Computed values

| Crystal | Symmetry | Case | Theory | Volume [Å³ per atom] |
|---|---|---|---|---|
| Mg2AlVO6 | R3 | - | SevenNet-l3i5 (machine-learned potential) | 10.0 |
| CsRbPdC2 | P3m1 | - | HISS+SOC | 28.0 |
| Fr2NaLiTe2 | P-4m2 | - | PBEsol | 37.8 |
| Rb2PbSn2Se4 | C2/m | - | r2SCAN | 32.9 |
| PSe2 | R-3m | - | HSE06+D3(BJ) | 19.9 |
| ScTaNi4Ga2 | P-6m2 | - | HSE06 | 13.8 |
| Hf3Ge2SiN8 | R3m | - | PBEsol | 11.3 |
| Zr2CdN | Cmcm | - | N12 | 16.6 |
| ZrNbC2 | P-6m2 | at 5 GPa | r2SCAN | 11.8 |
| Hf2Zr2N3 | R3m | ε_[0001] = +0.8%, uniaxial | r2SCAN | 13.6 |
| MoRu5 | Cmmm | at p = 3 GPa | revTPSS | 13.6 |
| In4PAsSb2 | Aem2 | at p = 1.5 GPa | GAM | 32.0 |
| Pd6Cu2Zn | Fmmm | - | HSE12s | 14.2 |
| In6GaP2Sb5 | R3m | - | PBEsol | 31.0 |
| In7P2As3Sb2 | Cm | - | PBEsol | 29.1 |
| Mg2Pb5S5Se2 | Cm | ε_[010] = -2%, uniaxial | PBEsol | 23.8 |